LiY2FeO6 in P21/c | HSE06 | theoretical E<sub>g</sub>^dir 2.92 eV
NaCaSb (sodium calcium antimonide) in No. 62 | HSE06 | theoretical E<sub>g</sub>^dir 1.85 eV | theoretical energy gap including spin-orbit interaction 1.56 eV
Sn<sub>6</sub>Al<sub>2</sub>Hg<sub>3</sub>I<sub>16</sub>Cl<sub>8</sub> in No. 2 | HSE06+D3 | theoretical E<sub>g</sub>^dir 2.54 eV | theoretical energy gap including spin-orbit interaction 2.45 eV | mass per unit volume 4.85 g cm⁻³ | decomposition energy (negative if stable) 53 meV per atom
NaLa<sub>3</sub>CdO<sub>6</sub> (sodium lanthanum cadmium oxide) in No. 167 | HSE06 | theoretical E<sub>g</sub>^dir 5.26 eV
Al<sub>2</sub>Si<sub>2</sub>O<sub>7</sub> in No. 15 | HSE06 | theoretical E<sub>g</sub>^dir 7.19 eV
Gd2CrSiO8 in I-4 | r²SCAN | theoretical E<sub>g</sub>^dir 1.21 eV
TiCdAl2As4 in I-4 | r²SCAN | theoretical E<sub>g</sub>^dir 1.30 eV
LiCd<sub>2</sub>AlTe<sub>4</sub> (lithium cadmium aluminum telluride) in No. 121 | HSE06 | theoretical E<sub>g</sub>^dir 2.40 eV | mass per unit volume 4.90 g cm⁻³
Sr<sub>4</sub>PdSe<sub>3</sub> (strontium palladium selenide) in No. 187 | HSE06 | theoretical E<sub>g</sub>^dir 0.44 eV | theoretical energy gap including spin-orbit interaction 0.33 eV
Rb<sub>2</sub>Si<sub>4</sub>O<sub>9</sub> in No. 176 | HSE06 | theoretical E<sub>g</sub>^dir 7.10 eV
Li<sub>6</sub>SbAs in No. 141 | HSE06 | theoretical E<sub>g</sub>^dir 1.50 eV | theoretical energy gap including spin-orbit interaction 1.25 eV | mass per unit volume 3.14 g cm⁻³ | decomposition energy (negative if stable) 17 meV per atom
Fe<sub>2</sub>SnSe<sub>5</sub> (iron tin selenide) in No. 14 | HSE06 | theoretical E<sub>g</sub>^dir 1.59 eV
Li<sub>5</sub>InO<sub>4</sub> (lithium indium oxide) in No. 59 | HSE06 | theoretical E<sub>g</sub>^dir 4.35 eV | mass per unit volume 3.35 g cm⁻³ | decomposition energy (negative if stable) 66 meV per atom
Mg<sub>5</sub>Te<sub>4</sub>S in No. 119 | HSE06 | theoretical E<sub>g</sub>^dir 3.06 eV | theoretical energy gap including spin-orbit interaction 2.78 eV
Sr<sub>3</sub>Mn<sub>2</sub>TiO<sub>9</sub> (strontium manganese titanium oxide) in No. 164 | HSE06 | theoretical E<sub>g</sub>^dir 3.01 eV
Mg3ZnO4 in I4/mmm | HSE06 | theoretical E<sub>g</sub>^dir 5.50 eV
wurtzite magnesium telluride in No. 186 | HSE06+D3 | theoretical E<sub>g</sub>^dir 3.57 eV | theoretical energy gap including spin-orbit interaction 3.29 eV | mass per unit volume 3.94 g cm⁻³ | decomposition energy (negative if stable) 68 meV per atom; vs observed: band gap = 3.49 eV (β, wurtzite, direct), density = 3.86 g/cm³ (wurtzite, calculated (X-ray) density)
KMg2BiTe in Pnma | HSE06+D3 | theoretical E<sub>g</sub>^dir 1.50 eV | mass per unit volume 4.49 g cm⁻³
La<sub>3</sub>IrO<sub>6</sub> (lanthanum iridium oxide) in No. 14 | HSE06 | theoretical E<sub>g</sub>^dir 3.49 eV | theoretical energy gap including spin-orbit interaction 3.15 eV | mass per unit volume 8.00 g cm⁻³ | decomposition energy (negative if stable) 134 meV per atom
CsRb<sub>2</sub>MoO<sub>5</sub> (cesium rubidium molybdenum oxide) in No. 140 | r2SCAN+U | theoretical E<sub>g</sub>^dir 1.83 eV
Ag<sub>3</sub>Si<sub>4</sub>H<sub>4</sub>I<sub>3</sub> in No. 2 | HSE06 | theoretical E<sub>g</sub>^dir 2.32 eV
Zn2SiSe4 in I-42m | HSE06 | theoretical E<sub>g</sub>^dir 3.20 eV | mass per unit volume 4.62 g cm⁻³ | decomposition energy (negative if stable) 22 meV per atom
silicon disulfide (SiS<sub>2</sub>) in No. 224 | HSE06 | theoretical E<sub>g</sub>^dir 4.05 eV | mass per unit volume 1.09 g cm⁻³ | decomposition energy (negative if stable) 43 meV per atom; vs observed: SiS2 (Ibam): density = 2020 kg/m³ (298 K)
CsCuTeS3 in P213 | HSE06 | theoretical E<sub>g</sub>^dir 2.74 eV | theoretical energy gap including spin-orbit interaction 2.58 eV; vs observed: CsCuTeS3 (cubic): band gap = 2.15 eV
Sr<sub>2</sub>Ga<sub>2</sub>O<sub>5</sub> (strontium gallium oxide) in No. 14 | HSE06 | theoretical E<sub>g</sub>^dir 4.53 eV | theoretical energy gap including spin-orbit interaction 4.52 eV
Co<sub>2</sub>ScO<sub>5</sub>B in No. 55 | HSE06 | theoretical E<sub>g</sub>^dir 4.18 eV
Bi4Ti3O12 in I-43d | r2SCANh | theoretical E<sub>g</sub>^dir 5.07 eV | theoretical energy gap including spin-orbit interaction 4.37 eV | mass per unit volume 6.21 g cm⁻³ | decomposition energy (negative if stable) 28 meV per atom; vs observed: Bi4Ti3O12 (phase not stated): band gap = 3.1 eV, density = 7.85 g/cm³ (298 K, orthorhombic crystals)
NaMg<sub>2</sub>InTe<sub>4</sub> (sodium magnesium indium telluride) in No. 121 | HSE06 | theoretical E<sub>g</sub>^dir 2.68 eV | theoretical energy gap including spin-orbit interaction 2.40 eV
RhLu<sub>7</sub>Ge<sub>4</sub>O<sub>20</sub> in No. 1 | HSE06 | theoretical E<sub>g</sub>^dir 3.68 eV | theoretical energy gap including spin-orbit interaction 3.65 eV
HfMoO<sub>5</sub> (hafnium molybdenum oxide) in No. 62 | HSE06 | theoretical E<sub>g</sub>^dir 3.81 eV
bismuth telluroiodide (BiTeI) in No. 156 | HSE06 | theoretical E<sub>g</sub>^dir 1.76 eV; vs observed: BiTeI (P-3m1): band gap = 0.38 eV
MgV2O6 in P-3 | HSE06 | theoretical E<sub>g</sub>^dir 4.09 eV